Simulation summary

According to RPBE//rev-vdW-DF2, COH on the Si-terminated (111) surface of C54-phase TiSi2 (remark: the same calculation in rev-vdW-DF2 missed its lab check) has a formation energy E_f with respect to gaseous CH4, H2O and H2 of 2.92 eV.
At the RPBE//rev-vdW-DF2 level, Ta((CH3)3CN)(N(CH3)2) adsorbed on N-terminated ε-TaN(10-11) (remark: the same calculation in rev-vdW-DF2 missed its lab check) shows a formation energy (reference phases: Ta(s), CH4(g), NH3(g), H2(g)) of 4.56 eV.
According to rev-vdW-DF2, CHNH2 adsorbate on RuAl(100), Al-terminated (remark: this method missed its lab check) has a formation energy E_f with respect to gaseous CH4, NH3 and H2 of 1.47 eV.
According to optB88-vdW//rev-vdW-DF2, AlHCl_ads on tungsten (110) (remark: the same calculation in rev-vdW-DF2 missed its lab check) has an E_f relative to Al(s) and HCl(g) of -3.11 eV.